cubic perovskite strontium titanate, +2.4% biaxial strain in the (001) plane, other dimensions held | rigid-ion Morse (force field) | strain energy E_s: 15.18 meV per atom | ⟨σ_∥⟩ (tension positive): 7.859 GPa
CrPt2CoO4 [C2/m], -0.75% biaxial strain in the (001) plane | SevenNet-0 (machine-learned potential) (remark: doubtful: it relaxed to a cell whose proportions differ from the given one's by over 8%) | strain energy E_s: 0.908 meV per atom | ⟨σ_∥⟩ (tension positive): -1.622 GPa
HfN₅Ti₂V₂ [No. 166], +1.6% uniaxial strain along [0001] | GFN1-xTB (tight binding) (remark: doubtful: it relaxed to a cell whose proportions differ from the given one's by over 8%) | strain energy E_s: 2.655 meV per atom | tension-positive uniaxial stress: 4.650 GPa
AlAsB₂P₂ [No. 156], +1.2% uniaxial strain along [0001] | TPSS | strain energy E_s: 1.856 meV per atom | tension-positive uniaxial stress: 3.265 GPa
Bi₇Cs₃Se₁₂ [No. 8], +1% uniaxial strain along [100] | PET-OMat-S+D3(BJ) (machine-learned potential) | strain energy E_s: 0.316 meV per atom | tension-positive uniaxial stress: 0.308 GPa
clinoenstatite (magnesium metasilicate) [No. 14], +1.12% shear strain between [010] and [001] | PET-OMAD-S (machine-learned potential) | strain energy E_s: 0.303 meV per atom | shearing stress: 0.821 GPa
CsI [Fm-3m], -1.5% biaxial strain in the (001) plane | DFT (PBEsol) | strain energy E_s: 2.368 meV per atom | ⟨σ_∥⟩ (tension positive): -0.460 GPa
K₃NbO₈ [No. 121], +2% biaxial strain in the (110) plane | DFT (PBEsol) | strain energy E_s: 0.969 meV per atom | ⟨σ_∥⟩ (tension positive): 0.783 GPa
GaAlNP [Cm], -1% biaxial strain in the (010) plane | PET-MAD-S 1.6 (machine-learned potential) | strain energy E_s: 2.268 meV per atom | ⟨σ_∥⟩ (tension positive): -2.448 GPa
WMoSe2Te2 [P3m1], -1% biaxial strain in the (0001) plane | optB88-vdW | strain energy E_s: 2.744 meV per atom | ⟨σ_∥⟩ (tension positive): -1.772 GPa
aluminum phosphate [No. 82], +2% biaxial strain in the (001) plane | r2SCAN meta-GGA | strain energy E_s: 1.320 meV per atom | ⟨σ_∥⟩ (tension positive): 0.682 GPa
S₈Sn₂TiZr [No. 12], -3.6% biaxial strain in the (001) plane, other dimensions held | r2SCAN meta-GGA | strain energy E_s: 24.31 meV per atom | ⟨σ_∥⟩ (tension positive): -5.016 GPa
GeSi [No. 166], +1.5% biaxial strain in the (0001) plane | optB88-vdW | strain energy E_s: 5.331 meV per atom | ⟨σ_∥⟩ (tension positive): 2.498 GPa
h-BN [P63/mmc], -3% biaxial strain in the (0001) plane, other dimensions held | optB88-vdW | strain energy E_s: 59.11 meV per atom | ⟨σ_∥⟩ (tension positive): -37.23 GPa
AsGa₄Sb₃ [No. 8], +1% biaxial strain in the (001) plane | DFT (PBE) | strain energy E_s: 1.456 meV per atom | ⟨σ_∥⟩ (tension positive): 0.890 GPa
wurtzite cadmium sulfide, +2% biaxial strain in the (10-10) plane | vdW-DF-cx | strain energy E_s: 4.511 meV per atom | ⟨σ_∥⟩ (tension positive): 1.428 GPa